[PBEsol] TiNb₄Mo₃ intermetallic (R-3m, no. 166), (10-11) facet: surface formation energy = 2.95 J/m²
[r2SCAN] Cu₃TaTe₂S₂ (Cmm2, no. 35): shear elastic modulus = 26 GPa, tensile modulus = 63 GPa
[r2SCAN] Fe2Ge3 (R-3c), (11-20) surface: surface formation energy = 0.99 J/m²
[r2SCAN] Rb₃Au₇ intermetallic (Cmmm, no. 65): shear elastic modulus = 17 GPa, tensile modulus = 47 GPa
[r²SCAN+rVV10] InGe₂Sb (I-42d, no. 122): lowest mode Grüneisen parameter among Γ-point phonons above 50 cm⁻¹ = -0.35, −∂ln ω/∂ln V of the highest-frequency phonon at Γ = 1.16, pressure-induced shift rate of the highest-frequency Raman peak = 5.07 cm⁻¹ per GPa, frequency shift per unit pressure of the highest Gamma-point phonon = 5.07 cm⁻¹ per GPa, highest Γ-point phonon frequency without LO–TO splitting = 231 cm⁻¹, bulk modulus K under hydrostatic loading = 53 GPa
[Boltzmann equation in r²SCAN+U] Ni4Ta2O9 (P-3c1): proportion of κ_lat due to intermode phonon tunnelling at 600 K (Boltzmann transport, r²SCAN+U) = 15.78 %, mean phonon Γ/ω at 600 K (r2SCAN+U BTE) = 4.87 %
[HSE06] SrIn₂P₂ (strontium indium phosphide) (P6₃/mmc, no. 194): ε∞ = 9.64, minimum optical phonon frequency at q = 0 = 38 cm⁻¹, wavenumber of the highest vibrational mode at the Brillouin zone center with TO–LO splitting = 319 cm⁻¹
[r2SCAN] NaCl-type lanthanum monoxide: volume per atom = 17.2 Å3/atom
[r²SCAN+rVV10] InSiS₃ (0001) surface (P-31m, no. 162): E_vac − E_VBM = 6.54 eV
[r²SCAN+rVV10] NaGeTaO₅ (C2/c, no. 15): formation energy = -2.54 eV atom⁻¹
[r2SCAN] Hf₂TcAl intermetallic (Fm-3m, no. 225), (110) facet: workfunction = 4.39 eV
[a photodiode's simulation (drift-diffusion, with HSE06's gap and carriers and r²SCAN+rVV10's spectrum)] ZnInAlTe₄ (zinc indium aluminum telluride) (P2/m, no. 10): photodetector bandwidth = 2.72 GHz, η × f_3dB = 0.12 GHz, saturation current density J_sat = 546.7 A/cm², QE (λ = 980 nm) = 4 %